Computed values

Formula  Case  Method  Remark  ¹⁷O QCC (C_Q) [MHz]
amorphous InGaZnO4 of low density (5.24 g/cm³)  O atom (bonded to 1 In, 1 Ga and 1 Zn at 1.83 to 2.13 Å), defect-free, quenched sample 6  HSE06 on r2SCAN geometries  such values missed their lab check; a learned potential made the glass  5.28